Simulation summary

crystal & symmetry & case & theory & remark & result \\
\hline
V- and N-doped o-HfO2 (Pca2₁), V on 12.5% of cation sites and N on 6.25% of anion sites & - & fully relaxed Hf28V4O60N4 supercell, one special quasi-random structure & HSE06 on r2SCAN+rVV10 geometries & not checked against measurements & calculated E_g (counting any defect levels) 3.7 eV \\
gaseous ReS & - & name: rhenium monosulfide & r2SCAN-D4//ωB97X-D3(BJ) & not checked against measurements; a ground state's spin is unsure & vertical ionization potential 8.11 eV; AIE 8.06 eV \\
Si(100)-(2×1) surface made up of H–Si–Si–NH2 dimers with all NH2 groups on one side of the row & - & band of the antisymmetric N-H stretch of NH2 bonded to Si (the higher in wavenumber of 2 such; one mode per cell) at the reacting site after the step N-H* + MoO2Cl2 → N-MoO2Cl* + HCl, lateral cell size 1.2 nm² & rev-vdW-DF2 & the product may have lower forms & harmonic wavenumber 3477 cm-1 \\
the gas-phase ion-pair formation e⁻ + IrCp(CO)(NH3) → IrCp(CO)⁻ + NH3⁺ + e⁻ & - & - & B2GP-PLYP-D3(BJ)//ωB97X-D3(BJ) & not checked against measurements & minimum energy thermochemically required for the reaction at 0 K 9.96 eV \\
step from cyclo[C(C(C)(CH2))CCC(CH3)(O)CHCH]* and O* (initial state) to cyclo[C(C(C)(CH))CCC(CH3)(O)CHCH]* and OH* (final state) on the Ru(10-11) facet & - & - & rev-vdW-DF2 & not checked against measurements & ΔE of reaction with adsorbates at infinite separation 0.68 eV \\
rock salt AlN & - & stress-free & RPA@r2SCAN on r2SCAN+rVV10 geometries & the same calculation in r2SCAN+rVV10 missed its lab check & ΔE vs. wurtzite (B4) 313.4 meV per formula unit \\
aqueous scission of the silicon–oxygen bond in Si(OH)2F-OSiH3 (a molecular model for SiO2) by HF in the presence of H3O⁺ & - & associative reaction path, 1 M etchant as a preformed complex, 3 added explicit waters & PBE0-D3(BJ)/SMD//B3LYP-D4 & this method missed its lab check & ΔG_RC relative to isolated reactants (T = 25 °C) 20.3 kJ/mol; relative Gibbs energy of TS1 (Si-F bond forming and H transfer, 25 °C, separated reactants taken as zero) 58.4 kJ/mol; ΔG of the first intermediate (adduct) vs. separated reactants at 25 °C 34.8 kJ/mol; ΔG of the second intermediate vs. separated reactants (adduct, 25 °C) 35.2 kJ/mol; ΔG(TS3, Si–O cleavage) vs. separated reactants at 25 °C 45.1 kJ/mol; Gibbs free energy of the product complex relative to the separated reactants at 25 °C 17.4 kJ/mol \\
distorted, bare (100) slab of cubic TaN & - & C atom (in C4F6; bonded to 2 F and 2 C; one of 2 alike) of reacted octafluorocyclobutane (split into C4F6 (on Ta) and 2 × F (on Ta)), coverage = 0.65/nm2 & RPBE ΔSCF on r2SCAN+rVV10 geometries & not checked against measurements; the thin slab distorts; the surface is metastable, as it has a lower form; the slab is probably too thin, so it may be 0.4 eV off; other products may be lower & core-level C 1s binding-energy shift (relative to C bonded to 2 F and 2 C in gaseous C4F8, after adding the adsorbate-free surface's work function) -2.93 eV \\
Ir(EtCp)(CO)2 adsorbed on Ir(111) & - & - & RPBE//rev-vdW-DF2 & the same calculation in rev-vdW-DF2 missed its lab check & E_ads (negative if bound) -1.08 eV; E_f (vs. Ir(s), CH4(g), H2O(g), H2(g)) 11.09 eV \\
(In, W) co-doped anatase TiO2 (2 In_Ti + 1 W_Ti in 8 f.u.) & - & lowest-energy configuration found, zero stress, space group P1, axes of the ideal anatase cell with a ≤ b & PBEsol on r2SCAN+rVV10 geometries & not checked against measurements & average titanium Born charge along a 6.18 e; average Ti Born charge Z* parallel to b 5.94 e; Born effective charge along c averaged over all Ti ions 5.09 e; average indium Born charge along a 3.91 e; average In Born charge Z* parallel to b 4.07 e; Born effective charge along c averaged over all In ions 3.83 e \\
dimer-reconstructed (100) face of Si0.5Ge0.5 with OH bound to each dimer's silicon atom and H to its germanium partner, alternating sides along the row & - & etch step (*Ge)(*GeH)(*Si)Si(OH) + HF(g) + HF(g) → (*Ge)(*Si)SiF(OH) + *GeH2 + HF(g) (HF breaking the Si-Ge dimer bond, with a second HF as the proton's relay), Si site with initial bond lengths Si–O 1.66 Å, Si–Si 2.36 Å, Si–Ge 2.40 and 2.46 Å, cleavage of the 2.46 Å bond, 1.22 nm² surface cell & HSE06-D3(BJ)//r2SCAN+rVV10 with a ωB97M-V cluster correction & r2SCAN+rVV10 missed its lab check on barriers; one random arrangement of the alloy & forward barrier from the adsorbed state 1.60 eV; barrier height relative to the separated reactants 0.51 eV; E_a,rev (from adsorbed products) 2.45 eV \\
a-In2O3:O_i & - & at a site where it rests at charge 0 as a peroxide ion, with O bonded to In at 2.22 Å, In at 2.28 Å, In at 2.34 Å, and O bonded to In at 2.15 Å, In at 2.51 Å, Fermi level at the conduction band minimum, against ½O2 & DD-PBE0 & a learned potential made the glass; not checked against measurements, and a related check on crystals missed; a single hole may be bound too weakly; one site in one model & ΔE_f (charge -1) 0.01 eV \\
rupture of the Ge–H bond of the Ge model cluster GeH2(GeH3)–H by HF(aq) & - & 3 additional explicit water molecules, 1 M etchant, direct pathway without adduct formation & ωB97M-V/C-PCM//B3LYP-D4 & this method missed its lab check; the change with temperature is unreliable; ωB97M-V's barriers for Ge and SiGe are far above those from measured etch rates & log10 k (Eyring, per bond, k in s⁻¹, 80 °C, 1 M etchant) -11.4 \\
bare Mo(110) & - & reaction Si(nBu)(OH)3 → C4H11O3Si* + H* (by O-H scission; Si(nBu)(OH)3 = butyltrihydroxysilane), 1.12 nm² cell, gas at 10 Pa & transition-state theory on r2SCAN+rVV10 & this method missed its lab check on sticking probabilities; with estimated vibrations & Arrhenius E_a of the reaction from the adsorbed state at 250 °C 0.31 eV; log10 of the attempt frequency for reaction from the adsorbed state in s⁻¹ at 250 °C 14.1; log k (base 10, k in s⁻¹) for the surface reaction from the adsorbed state at 250 °C 11.2; log10(k_rev/s⁻¹) at 250 °C -5.1; log10 γ (γ = reaction probability per collision) at 250 °C 0.0 \\
t-ZrO2 (101) slab in vacuum (P42/nmc, 2 cation layers) & - & orientation given in the axes of a 3.6 × 3.6 × 5.2 Å cell, both faces clean & one-shot HSE06 on r2SCAN+rVV10 orbitals and geometries & this method missed its lab check; the k-mesh can miss a band edge & depth of the bulk valence band maximum below the average of the two surface vacuum levels 8.33 eV \\
a Ge dangling bond (backed by three Ge) near the interface of GeO2 on Ge(001) & - & 1.5 Å into the Ge from interface 2 & TASK & one site in one model; one charge is only metastable; the same calculation in HSE06 failed its lab check on Si and SiC & 0/-1 CTL with respect to the VBM of Ge -0.08 eV \\
the reaction OSiO* → SiO* + O* on Rh(211) & - & - & harmonic transition-state theory on r2SCAN+rVV10//rev-vdW-DF2 & the same calculation in rev-vdW-DF2 missed its lab check on barriers; the slab's lower magnetic state isn't used & log10 k_fwd (s⁻¹) at 200 °C -3.7; log10 k_fwd (s⁻¹) at 300 °C -0.8; log10 k_fwd (s⁻¹) at 400 °C 1.3; log10(k_rev/s⁻¹) at 300 °C, per site at unit coverages 2.3 \\
Zn(C7H6N2)(H2O)5²⁺ (aq) & - & octahedral, singlet, ligand bound by 1 ring N, protonated at ring N; ligand, in any protonation state: benzimidazole & B3LYP-D4/C-PCM with 12 explicit outer waters & - & average Zn–N(ring) bond length 2.090 Å; d_avg(Zn–OH₂) 2.165 Å; total number of HBs donated to the outer solvating waters 10; number of hydrogen bonds accepted from outer-sphere water molecules 4 \\
bare TiN(100) surface & - & reaction Ru(C6H6)(chd) → Ru(chd)* + C6H6* (Ru(C6H6)(chd) = (benzene)(1,3-cyclohexadiene)ruthenium) at a full inhibitor layer of acetylacetone (enol) (bound by Hacac → C5H7O2* + ½ H2; 3.4 per nm²), less one molecule per cell,, surface cell area 1.78 nm², p = 10 Pa & transition-state theory on optB88-vdW//r2SCAN+rVV10 & not checked against measurements; a by-product's leaving isn't counted; from a constrained structure, not a true saddle; its electronic state is in doubt; the product can fall back, so it assumes a further step that takes 1 s; with estimated vibrations & log10 of the net turnover frequency in s⁻¹ at 150 °C, neglecting competing reactions -15.9; log10 of the net turnover frequency in s⁻¹ at 250 °C, neglecting competing reactions -15.3; log10 of the net turnover frequency in s⁻¹ at 350 °C, neglecting competing reactions -14.9 \\
bare RuAl(110) surface & - & O atom (bonded to C, and to Al of the surface) of intact adsorbed COS, coverage = 1.00/nm2 & RPBE ΔSCF on r2SCAN+rVV10 geometries & not checked against measurements; at best metastable, as a reacted form is lower & O 1s binding energy shift relative to O bonded to C in gas-phase COS (work function of the adsorbate-free surface added) -5.30 eV \\
reaction Al(C2H5)(Cp)* → Al(Cp)* + C2H5* on Al-terminated Al3Ti(110) & - & - & harmonic transition-state theory on rev-vdW-DF2 & this method missed its lab check on barriers; the saddle has no imaginary mode on a rigid slab & log10 k_fwd (s⁻¹) at 200 °C 11.7; log10 k_fwd (s⁻¹) at 300 °C 11.8; log10 k_fwd (s⁻¹) at 400 °C 11.9; log10(k_rev/s⁻¹) at 300 °C, per site at unit coverages 11.2 \\
the reaction AlCpCl2* → AlCpCl* + Cl* on Al-terminated γ-TiAl(110) & - & - & RPBE//rev-vdW-DF2 & this method puts whole depositions too far uphill & ΔE of reaction with adsorbates at infinite separation 0.07 eV \\
a shorted capacitor of tetragonal (P4mm) BaTiO3 (001) between SrO-ended SrVO3(001) electrodes & - & 17 cation planes thick, ending in TiO2, cubic perovskite SrVO3 strained to fit the film, abrupt single-domain model & RPBE on r2SCAN+rVV10 geometries & the same calculation in HSE06 missed its lab check; sensitive to spin; carriers spilled into the film in r2SCAN+rVV10, so barriers and fields reflect a pinned band edge, not the interface & electron barrier height for polarization directed away from the interface 0.31 eV; φ_Bn at the interface where P points from the film into the electrode -0.25 eV; hole SBH at the interface on the tail side of the polarization vector 1.59 eV; depth of the valence-band maximum below the electrode Fermi level (P toward the interface) 2.15 eV \\
wurtzite GaN & P63mc & B on Ga's site next to interstitial N, charge +1, spin 1, about Cs symmetry, nucleus: B with 4 N at 1.60 to 1.65 Å, part of the defect, 1.61 Å from the atom with the most spin & r2SCAN on HSE06 geometries & in a test radical the isotropic part was over 25% off the all-electron value & isotropic component of the boron-11 hyperfine interaction 18.0 MHz; A_dip(¹¹B) (A∥ = A_iso + 2A_dip) 5.02 MHz \\